1. Cd3ZnO4 (space group C2/m): DFT (LDA) (remark: doubtful: it includes the strain energy of another functional's geometry) energy relative to the C2/m order -0.015 meV/atom
2. Pb2ScTaS6 (space group Pmna, orthorhombic): HSEsol (remark: doubtful: it includes the strain energy of another functional's geometry) energy relative to the C2/m order 21.10 meV/atom
3. MgZnO2 (space group R-3m, rhombohedral): DFT-PBE (remark: doubtful: it includes the strain energy of another functional's geometry) energy relative to the C2/m order 3.016 meV/atom
4. YScN2 (space group P-1, triclinic): DFT-PBE energy relative to the C2/m order 3.930 meV/atom
5. SnGeTe2 (space group C2/m), R-3m order: DFT (LDA) (remark: doubtful: it includes the strain energy of another functional's geometry) energy relative to the C2/m order -15.40 meV/atom
6. Ag2InAlO4 (space group P-1, triclinic), P-1 order: DFT (LDA) energy relative to the C2/m order -14.12 meV/atom
7. PtSSe (space group P-1), P-1 order with 54% unlike pairs: DFT-PBE (remark: doubtful: it includes the strain energy of another functional's geometry) energy relative to the C2/m order 3.266 meV/atom
8. MoSeTe (space group Imm2, orthorhombic), Imm2 order with 65% unlike pairs: PBE+D2 (remark: doubtful: it includes the strain energy of another functional's geometry) energy relative to the C2/m order -2.656 meV/atom
9. Na2CaZrO4 (space group P1, triclinic): PW91 (remark: doubtful: it includes the strain energy of another functional's geometry) energy relative to the C2/m order 7.676 meV/atom
10. Pb3Se2Te (space group C2/c, monoclinic): GFN1-xTB (tight binding) energy relative to the C2/m order 1.278 meV/atom
11. ScGa2Al2N5 (space group P-1): WC (remark: doubtful: it includes the strain energy of another functional's geometry) energy relative to the C2/m order -1.385 meV/atom
12. Ti2CN (space group C2/m), R-3m order: PET-OMat-S (machine-learned potential) energy relative to the C2/m order -0.694 meV/atom
13. Hf3ZrSe8 (space group P-1, triclinic): DFT (LDA) (remark: doubtful: it includes the strain energy of another functional's geometry) energy relative to the C2/m order 0.051 meV/atom
14. CaZrC4 (space group P-1, triclinic), P-1 order with 50% unlike pairs: DFT (LDA) (remark: doubtful: it includes the strain energy of another functional's geometry) energy relative to the C2/m order 0.040 meV/atom
15. K2ClBr (space group R-3m): DFT-PBEsol energy relative to the C2/m order -1.503 meV/atom
16. Hf2CN (space group C2/m, monoclinic), R-3m order: revTPSS (remark: doubtful: it includes the strain energy of another functional's geometry) energy relative to the C2/m order -6.821 meV/atom
17. NaLiY2S4 (space group P-1, triclinic), P-1 order: WC (remark: doubtful: it includes the strain energy of another functional's geometry) energy relative to the C2/m order 21.99 meV/atom
18. Y2Sc2InN5 (space group P1, triclinic), P1 order with 63% unlike pairs: HSE03 (remark: doubtful: it includes the strain energy of another functional's geometry) energy relative to the C2/m order 5.516 meV/atom
19. LiNbSe3 (space group C2/c): MS2 (remark: doubtful: it includes the strain energy of another functional's geometry) energy relative to the C2/m order 43.96 meV/atom
20. YSc2In2N5 (space group Cm, monoclinic): SevenNet-l3i5 (machine-learned potential) energy relative to the C2/m order 7.266 meV/atom